Calculated properties

Formula & Space group & System & Functional & Remark & E_surf [J m⁻²] \\
\hline
monoclinic AlGa2InP4(010) slab & Cm & t_film = 7.8 Å & PET-OMat-S (machine-learned potential) & - & 0.6 \\
trigonal LuYLa2O6(11-20) slab & P3m1 & t_film = 3.8 Å & DFT (PBE) & - & 0.9 \\
L12 MnPt3(111) slab & - & t_film = 6.8 Å & DFT (PBE) & - & 1.7 \\
monoclinic Si2GeC(010) slab & Cm & t_film = 8.6 Å & DFT (PBEsol) & - & 0.8 \\
TiTaGe2Si2 & C2 & (100) surface, 8.5 Å film & PET-OMat-S (machine-learned potential) & - & 1.6 \\
orthorhombic PtRu2(001) slab & Immm & t_film = 12.4 Å & MACE-MPA-0 (machine-learned potential) & - & 3.1 \\
hexagonal GaInO3(10-10) slab & - & t_film = 11.5 Å & DFT (PBE) & doubtful: it includes the strain energy of another functional's geometry & 0.9 \\
InGa2Al2Sb5 & R3m & (11-20) surface, 6.6 Å film & PBE+D3(BJ) & doubtful: it includes the strain energy of another functional's geometry & 0.7 \\
monoclinic Ge3SSeTe(010) slab & Cm & t_film = 4.0 Å & PET-OMAD-S (machine-learned potential) & - & 0.3 \\
rhombohedral GaInPAs(11-20) slab & R3m & t_film = 4.1 Å & DFT (PBE) & - & 0.4 \\
rhombohedral ordered Hf0.5Ti0.5Si(11-20) slab & R-3m & t_film = 7.6 Å & r2SCAN meta-GGA & doubtful: it includes the strain energy of another functional's geometry & 1.9 \\
hexagonal TlYMg(10-10) slab & P-62m & t_film = 19.6 Å & MACE-MPA-0 (machine-learned potential) & - & 1.0 \\
Co2Sb & P4/nmm & (100) surface, 5.6 Å film & DFT-LDA & doubtful: it includes the strain energy of another functional's geometry & 1.9 \\
TaW & P2/m & (100) surface, 3.8 Å film & DFT (PBE) & - & 3.1 \\
orthorhombic ZnCu2(001) slab & Cmcm & t_film = 5.5 Å & PET-MAD-S 1.6 (machine-learned potential) & - & 1.6 \\
monoclinic ZnAgCa(001) slab & C2/m & t_film = 10.6 Å & PET-OMat-S (machine-learned potential) & - & 0.5 \\
tetragonal Ga3As2P(100) slab & I-4m2 & t_film = 4.0 Å & DFT (PBEsol) & doubtful: it includes the strain energy of another functional's geometry & 0.6 \\
orthorhombic SnAg2BaS4(001) slab & I222 & t_film = 12.5 Å & DFT (PBE) & - & 0.2 \\
trigonal Ge2SiC(11-20) slab & P3m1 & t_film = 5.3 Å & DFT (PBEsol) & - & 1.0 \\
tetragonal Cu2LaGe2(100) slab & I4/mmm & t_film = 8.5 Å & PET-OMat-S (machine-learned potential) & - & 1.2 \\
monoclinic HfO2(010) slab & P21/c & t_film = 7.8 Å & MACE-MPA-0 (machine-learned potential) & doubtful: the cell's symmetry or starting geometry may have kept it from a lower structure & 2.4 \\
B31 NiSi(001) slab & - & t_film = 8.4 Å & PET-OMAD-S (machine-learned potential) & - & 2.0 \\
orthorhombic ordered Si0.5Ge0.5O2(010) slab & Cmmm & t_film = 12.4 Å & DFT (PBEsol) & doubtful: it includes the strain energy of another functional's geometry & 1.1 \\
W2MoGe2Si4 & Fmm2 & (100) surface, 6.9 Å film & r2SCAN+SOC & doubtful: it includes the strain energy of another functional's geometry & 2.1 \\